Simulation summary

CH3CHCHC adsorbate on Ru(10-11) by rev-vdW-DF2 (remark: this method missed its lab check) -> energy of formation from CH4(g) and H2(g) 2.27 eV
CH3NC adsorbate on Mo(110) by RPBE//rev-vdW-DF2 (remark: the same calculation in rev-vdW-DF2 missed its lab check) -> formation energy E_f with respect to gaseous CH4, NH3 and H2 2.22 eV
Cl on O's site in amorphous InGaZnO4 (cooled at 270 K/ps), at an O site originally bonded to Zn at 1.87 Å, Zn at 1.98 Å, In at 2.08 Å, In at 2.22 Å, Fermi level at the conduction band minimum, against ½Cl2 and ½O2 by HSE (remark: a learned potential made the glass; not checked against measurements; one site in one model; includes a lasting rearrangement of the glass) -> formation energy of the defect in the +1 charge state 1.66 eV, formation energy of the defect in the -1 charge state 2.24 eV